First-principles data

1. Li2O (Pnma), P substituting for O, 6.25% P: r²SCAN total spin moment per cell 1 Bohr magnetons, highest spin magnetic moment among all atomic sites 0.401 Bohr magnetons
2. monoclinic Pd4Ag3Cu (C2/m), Ni_Pd defect, 1 out of 16: PBEsol average DOS within approximately ±0.4 eV of the Fermi level 0.740 states/eV per atom
3. tetragonal In4AlN5(100) (I-4m2), thickness t = 5.1 Å: HSE06 (remark: doubtful: the cells may differ in a second way, such as a distortion that only some of them made, so their differences needn't come from the stated change) computed smallest direct gap 1.281 eV
4. tetragonal Mg4In3Ga(110) (P4/mmm), thickness t = 4.5 Å: r²SCAN (remark: doubtful) average DOS within approximately ±0.2 eV of the Fermi level 0.361 states/eV per atom
5. L12 Ni3Fe (Pm-3m), Au_Ni defect, 1 out of 24: PBEsol energy of substitution 0.8 eV
6. triclinic RbSnSe2S (P-1): PBEsol modulus of rigidity (Hill average) 6.34 GPa, E_Hill 16.57 GPa, νH 0.306
7. monoclinic CuI2Cl (P21/m): SevenNet-l3i5 (machine-learned potential) modulus of rigidity (Hill average) 4.50 GPa, E_Hill 12.13 GPa, highest zone-center phonon frequency of the computed cell 177.8 cm^-1, νH 0.349, longitudinal sound velocity vl (polycrystalline) 2.079 km/s, aggregate shear-wave velocity VS 1.001 km/s
8. orthorhombic CrSeI (Pmmn): LDA (remark: doubtful: it includes the strain energy of another functional's geometry) formation energy -0.5 eV/atom
9. monoclinic Sb6STe8 (Cm), neutral Te_Sb defect (site 2 of 4), pure-element reservoirs, 30-atom supercell: HSE06+D3(BJ) (remark: doubtful: it includes the strain energy of another functional's geometry) formation energy 1.1 eV
10. monoclinic Fr4SbAs5 (Cm): PET-MAD-S 1.6 (machine-learned potential) formation energy -0.5 eV/atom
11. cubic Hf4Ru7Si6 (Im-3m): r²SCAN unit-cell edge length a 7.986 Å
12. Heusler NbRu2Al, Ga_Ru defect, 1 out of 16: r2SCAN+rVV10 average DOS within approximately ±0.4 eV of the Fermi level 0.371 states/eV per atom
13. Ti4Pd4Zn (I4/mmm), (001) surface, 7.6 Å film: PET-OMat-S (machine-learned potential) surface formation energy 1.7 J m-2
14. hexagonal NaO(11-20) (P63/mmc), thickness t = 3.7 Å: HISS computed smallest direct gap 3.170 eV
15. orthorhombic CaAg2GeF8(010) (Cmmm), thickness t = 3.8 Å: HSE06 EA 3.5 eV
16. monoclinic ZrTiGe4O12 (C2), neutral Ti_i defect, pure-element reservoirs, 36-atom supercell: HSE06 formation energy -2.3 eV
17. orthorhombic FeNi2(001) (Cmcm), thickness t = 7.0 Å: HISS (remark: doubtful: the cells may be in different spin or electronic states, so their differences needn't come from the stated change) work function φ 4.0 eV
18. Y2C electride (R-3m): HSE06 (remark: doubtful: the average over energy may be far from the value at the Fermi level itself, and can even change the other way) average DOS within approximately ±0.2 eV of the Fermi level 0.587 states/eV per atom
19. monoclinic Y2CoMnO6 (P21/c): r2SCAN+rVV10 highest spin magnetic moment among all atomic sites 2.761 Bohr magnetons
20. tetragonal CaRuCoAs2 (I-4m2): PBEsol elastic stiffness c33 45.45 GPa, elastic stiffness c44 40.22 GPa, νH 0.272, longitudinal sound velocity vl (polycrystalline) 4.131 km/s, aggregate shear-wave velocity VS 2.312 km/s, Debye temperature from elastic wave velocities 298.7 K
21. rhombohedral Mn2Bi3(10-11) (R-3c), thickness t = 8.5 Å: PBEsol total magnetic moment per atom 1.4 μB per atom
22. rhombohedral Cd3Hg2SeTe4 (R3m), Cl_Te defect (next to 1 Cd and 3 Hg), 1 out of 16: BEEF-vdW energy of substitution -0.6 eV
23. ZnSn2Bi (R3m): r²SCAN average DOS within approximately ±0.2 eV of the Fermi level 0.397 states/eV per atom, Fermi-surface average of vF 9.169 10⁵ m/s
24. monoclinic Ga4B2N4AsP (Cm): HSE06 formation energy -0.4 eV/atom